First-principles data

Nb₄S₇Se (P3m1)
functional: r2SCAN+rVV10
density of electronic states g(E) within roughly 0.4 eV on either side of the Fermi level: 0.518 states/eV per atom
E_mix (ref. NbSe₂ and NbS₂, both P3̄m1): 0.441 meV per atom

Al₃FeZr₂ (P6₃/mmc), Ni incorporated on the Al sublattice, 1 in 18
functional: HSEsol
remark: not the ground state
density of electronic states g(E) within roughly 0.4 eV on either side of the Fermi level: 0.486 states/eV per atom
spin polarization near E_F: 15.39 %
total magnetic moment per cell: 9.753 μ_B
max. atomic spin moment m_s: 2.796 μ_B

La6Sc3CoPt5 (C2/m), far pair
functional: WC
density of electronic states g(E) within roughly 0.4 eV on either side of the Fermi level: 1.014 states/eV per atom

AlBInSb₃ (Imm2)
functional: GGA-PBEsol
density of electronic states g(E) within roughly 0.4 eV on either side of the Fermi level: 0.124 states/eV per atom